Calculated properties

1. ScBr₃/SiH₂I₂ thermal ALD of ScSi on Sc/Si-terminated ScSi(010), cell axes ordered c < a < b, doses: 10 Pa for 2 s then 100 Pa for 10 s, with 5 s purges: a mean-field microkinetic model on r2SCAN+rVV10//rev-vdW-DF2 (worse than guessing on published processes) (remark: this model missed its lab check; the model has no silicide that is richer in Si; some by-products' volatility is assumed; no growth of ScSi; that may be false, as this functional puts deposition too far uphill) net Sc loading per cycle at T = 100 °C 0.00 atoms/nm², net Sc loading per cycle at T = 200 °C 0.00 atoms/nm², net Sc loading per cycle at T = 300 °C 0.00 atoms/nm², net Sc loading per cycle at T = 400 °C 0.00 atoms/nm²